formula  space group  case  functional  remark  result
amorphous oxide of In and Ga in the atomic ratio 3:1  -  In atom (bonded to 6 O; 3.75 Å from the defect) at an O vacancy holding two H (charge 0; as two H on metals; the missing O was bonded to 2 In and 2 Ga; nearest metals Ga at 2.1 Å, In at 2.1 Å, Ga at 2.2 Å, In at 2.5 Å and Ga at 3.3 Å)  HSE06 on r2SCAN geometries  such values missed their lab check, which had only other elements; a learned potential made the glass  quadrupole coupling C_Q of ¹¹⁵In -258 MHz
amorphous In-Ga-Zn oxide (In:Ga:Zn = 1:2:1)  -  13 non-hydroxyl O atoms (those within 4 Å of the defect) at interstitial H (charge -1; as a hydroxyl; nearest metals Ga at 2.4 Å, In at 2.5 Å, Ga at 2.8 Å, Ga at 2.9 Å and In at 3.0 Å)  r2SCAN  not checked against measurements; a learned potential made the glass; it may ionize in a larger cell; metals trap two of the electrons, and in HSE06 such forms are almost never as stable as charge +1; includes a lasting rearrangement of the glass; without the cell's charged background, about 0.2 eV higher per unit of positive charge  mean initial-state O 1s binding-energy shift (relative to the same atoms without the defect) -0.01 eV
trivalent silicon center bonded to two Si and one O near the interface of (001) silicon with a SiO₂ interlayer capped by HfO₂ (model 2)  -  0.6 Å inside the Si from interface 4, where its bottom (001) surface meets SiO₂  HSE06  one site in one model; this method failed its lab check  vertical level above valence band of Si (charge -1 to 0) 0.62 eV; relaxation energy after the vertical transition (charge -1 to 0) 0.51 eV; mass-weighted displacement ΔQ between the charge states (0/-1) 2.9 amu^½ Å
Al substituting for Co at the coincidence interface of Si-terminated CoSi2(111) with Ta-terminated WC-type TaN(0001)  -  one impurity atom per 0.86 nm², near-coincidence match of 7:12 surface cells, in-plane rotation 10.9°, misfit accommodated by straining TaN -2.2% and -2.2%  r2SCAN  not checked against measurements; an idealized interface, with no sites tried inside the TaN; the conductor would break within itself first  free-surface segregation energy from a substitutional site in bulk CoSi2 (negative if bound) (solute on the CoSi2 fracture surface) -1.76 eV
bare TiN(100)  -  MoO2Cl2 adsorbed on a full inhibitor layer of pyridine (bound by pyridine → C5H4N* + ½ H2; 4.5 per nm²), 1.78 nm² cell, gas at 10 Pa  transition-state theory on rev-vdW-DF2//r2SCAN+rVV10  not checked against measurements; the adsorbed precursor is ionized, so this holds only at about one per cell; with estimated vibrations  log10 of the equilibrium fractional coverage by the intact molecule, ignoring reactions (400 °C) -6.5
aqueous-phase silicon–nitrogen bond hydrolysis assisted by H₂SO₄ in silicon nitride modeled as the Si(NHSiH₃)₃-NH₂ cluster  -  associative reaction path, 1 M etchant as a preformed complex, 3 added explicit waters  PBE0-D3(BJ)/SMD//B3LYP-D4  this method missed its lab check; in ωB97M-V/SMD it lies below a neighboring minimum, so is no barrier from that side  Gibbs energy of the third transition state relative to the separated reactants (H transfer, 25 °C) -12.2 kJ/mol
monoanion [MoO₃(C₉H₆NO)(H₂O)]⁻ in water solution  -  distorted octahedral, singlet, ligand bound by 1 phenolic O and 1 ring N; ligand, in any protonation state: 8-hydroxyquinolinate  ωB97M-V/SMD//B3LYP-D4 with no outer waters  -  HOMO energy -7.917 eV; LUMO energy (may be a diffuse state) 0.017 eV; continuum solvation energy -344.4 kJ/mol; dipole moment (about the center of mass) 20.11 D
freestanding corundum-type Al₂O₃ (α phase, R3̄c) nanosheet with (011̄2) faces and a thickness of 8 cation layers  -  hkl in the 4.8 × 4.8 × 13.0 Å cell setting, 3 H₂O/24 Å² adsorbed on each face  r2SCAN+rVV10  not checked against measurements  mean bond length of OH bound to 3 cations (at the surface) 1.95 Å; mean Bader charge of OH bound to 3 cations (at the surface) -0.87 e; mean Bader charge of H2O bound to no cations (at the surface) 0.00 e; mean bond length of H2O bound to 1 cation (at the surface) 1.91 Å; mean Bader charge of H2O bound to 1 cation (at the surface) -0.07 e
a-SiO₂ with a surface OH coverage of 4.1 per nm²  -  reaction O-H* + Ru(EtCp)2 → O-Ru(EtCp)* + EtCpH (Ru(EtCp)2 = bis(ethylcyclopentadienyl)ruthenium) at a full inhibitor layer of methanesulfonic acid (bound by MeSO3H + OH* → CH3SO3* + H2O; 3.4 per nm²), less one molecule per cell,, slab cell with a surface area of 1.45 nm²  r2SCAN+rVV10  not checked against measurements; from a constrained structure, not a true saddle; one patch of a glass that a learned potential made; the slab has a lower form  transition-state energy (relative to the separated reactants) 2.06 eV; activation barrier (from the adsorbed state) 2.93 eV
cyclo-[C(CH(CH₃)₂)CH₂CH₂C(CH₃)CHCH] on Ru(0001)  -  -  rev-vdW-DF2  this method missed its lab check on binding energies  harmonic free energy of adsorption at 10 Pa (200 °C) -1.11 eV; harmonic free energy of adsorption at 10 Pa (300 °C) -0.81 eV; harmonic free energy of adsorption at 10 Pa (400 °C) -0.50 eV
monolayer SnSe in the SnS structure  -  strained by -2% along armchair and clamped along zigzag, atoms relaxed from a polar structure  r2SCAN  not checked against measurements  lattice constant along the armchair axis 4.516 Å; lattice constant along the zigzag axis 4.158 Å; thickness between its outer atomic planes 2.93 Å; polar displacement of the metals along the armchair axis 0.387 Å; in-plane 2D polarization 322 pC/m; effective charge of a metal atom over its polar displacement 4.9 e
copper  No. 225  Al_Cu–P_Cu defect pair, 108-site cell, d_pair = 3.65 Å, site-to-site distance 3.57 Å, 4 host neighbors in common  r2SCAN  -  shortest P-Cu distance 2.51 Å; displacement of P off the lattice site 0.04 Å
InGaZnO4  P2/m  Al on Ga's site next to Zn on Ga's site, Ga and Zn ordered in rows, charge 0, spin 1/2, about Cs symmetry, nucleus: Zn with 4 O at 1.94 to 1.99 Å, part of the defect, 2.54 Å from the atom with the most spin  HSE06  -  quadrupole coupling eQVzz/h of ⁶⁷Zn 7.54 MHz; field-gradient asymmetry η 0.16; net spin on the atom (in its Voronoi cell) 0.006 electrons; net s spin on the atom (in its PAW sphere) -0.005 electrons; net p spin on the atom (in its PAW sphere) -0.005 electrons; net d spin on the atom (in its PAW sphere) 0.017 electrons
Sn adatom on freestanding h-BN (monolayer) with a four-atom pore, made by removing one N and its three neighbours, with each of the 6 rim atoms capped by a single H  -  at its adsorption site  r2SCAN+rVV10  -  Bader charge of Sn 0.00 e; Hirshfeld moment of Sn 1.68 μB; net spin moment 2 μB; shortest Sn-N distance 2.56 Å
bixbyite In2O3  Ia-3  S on O's site, net spin 0 μB at charge +6 and 1 μB at charge +5  r2SCAN  it has rearranged away from the named sites; the same atoms are lower as another defect; one charge is never the lowest (negative U); an unsure charge correction; one vibration describes it poorly; the host also self-traps holes; from an extrapolated curve; such barriers missed their lab check, and real ones can be far lower  classical capture barrier from the configuration-coordinate curves (hole capture at charge +5) 0.93 eV; Marcus capture barrier (hole capture at charge +5) 0.40 eV
a-HfO₂ with a surface OH coverage of 6.7 per nm²  -  reaction O-H* + BCl3 → O-BCl2* + HCl, slab cell with a surface area of 1.19 nm²  rev-vdW-DF2//r2SCAN+rVV10  r2SCAN+rVV10 missed its lab check on barriers; one patch of a glass that a learned potential made; the products lie above the transition state; the saddle covers only an earlier part of the step  transition-state energy (relative to the separated reactants) -1.66 eV
F⁻-induced Si–N bond scission in Si(NH₂)₂(OH)-NHSiH₃ (a cluster representing silicon nitride) in water  -  3 extra explicit H2O, [etchant] = 1 M, associative pathway  PBE0-D3(BJ)/SMD//B3LYP-D4  this method missed its lab check  Gibbs energy of the product complex relative to the separated reactants (25 °C) 11.4 kJ/mol
gas-phase reaction Mg(OtBu)2 → Mg(OH)(OtBu) + Me2C=CH2  -  -  CCSD(T)//PBE0-D3(BJ)  not checked against measurements  activation enthalpy at 298 K (one step) 267.9 kJ/mol
decomposition of adsorbed C₂H₅ to adsorbed CH₃ and adsorbed CH₂ on Si/Ti-terminated Ti₅Si₃(0001)  -  -  harmonic transition-state theory on r2SCAN+rVV10//rev-vdW-DF2  the same calculation in rev-vdW-DF2 missed its lab check on barriers; run without spin, with rev-vdW-DF2's change with spin added; the program warned about an electronic state  log10 of the forward rate constant in s⁻¹ (200 °C) 1.4; log10 of the forward rate constant in s⁻¹ (300 °C) 3.6; log10 of the forward rate constant in s⁻¹ (400 °C) 5.2; log10 of the backward rate constant in s⁻¹ (300 °C, per site at unit coverages) -3.6
gas-phase dissociative electron attachment e⁻ + MeN=CH2 → H2CN⁻ + CH3  -  parent molecule: N-methylmethanimine  r2SCAN-D4//ωB97X-D3(BJ)  not checked against measurements  thermochemical threshold energy at 0 K 2.36 eV
SiF(CH3)2 adsorbed on Mo(110)  -  -  rev-vdW-DF2  this method missed its lab check  formation energy (against CH4(g), SiH4(g), HF(g) and H2(g)) -2.04 eV
amorphous In-Ga-Zn oxide (In:Ga:Zn = 5:1:3)  -  O atom (bonded to 1 In and 2 Zn; 3.45 Å from the defect) at an O vacancy holding one H (charge +1; as H on metal; the missing O was bonded to 1 Ga and 2 Zn; nearest metals Ga at 1.8 Å, Zn at 2.0 Å, Zn at 2.3 Å, Zn at 2.9 Å and Zn at 3.2 Å)  r2SCAN  not checked against measurements; a learned potential made the glass; without the cell's charged background, about 0.2 eV higher per unit of positive charge; with the core hole its sign may differ  initial-state O 1s binding-energy shift (relative to its element's mean in the defect-free film) -0.54 eV; initial-state O 1s binding-energy shift (relative to the same atom without the defect) 0.04 eV
MoSe₂ (2H polytype, P63/mmc) containing 5.0×10²⁰ Ta atoms per cm³ on 3.12% of its Mo lattice sites  -  bulk layered compound, periodic impurities in the neutral charge state, lattice vectors from r2SCAN+rVV10 before doping, SOC off  r2SCAN on r2SCAN+rVV10 geometries  not checked against measurements  energy of the conduction valley at 0.25 of the way from K to H relative to the band edge (undoped host) 0.179 eV; change on doping in the energy of the conduction valley at 0.25 of the way from K to H relative to the band edge 0.001 eV; depth of the valence valley at K below the valence band edge (undoped host) 0.323 eV; change on doping in the depth of the valence valley at K below the valence band edge -0.061 eV
4-atom Sn nanocluster on adsorbate-free beta-Mo₂N(001)  -  minimum-energy configuration found, non-reacted with the surface  PBEsol  the same calculation in r2SCAN+rVV10 missed its lab check; the program warned about an electronic state  binding energy per atom against free atoms (positive if bound) 4.48 eV